Simulation summary

gaseous Sb(iPr)Cl2⁻, doublet, anion of: dichloro(isopropyl)antimony
functional: ωB97X-D3(BJ)
spin population (Hirshfeld) of each chlorine atom: 0.05

gaseous TaCl3Br2⁺, doublet, rearranged, cation of: dibromotrichlorotantalum
functional: ωB97X-D3(BJ)
spin population (Hirshfeld) of each chlorine atom: 0.00
minimum Hirshfeld spin population on any Br atom: 0.49
highest Br Hirshfeld spin population: 0.50

gaseous Al(CH2Ph)Cl2⁻, doublet, anion of: (benzyl)dichloroaluminium
functional: ωB97X-D3(BJ)
spin population (Hirshfeld) of each chlorine atom: 0.07